DFT results

Task: estimate the r²SCAN result for Ba2HFI2 in P21/m (2/2 SL).
Answer: mean electron mass 0.62 electron masses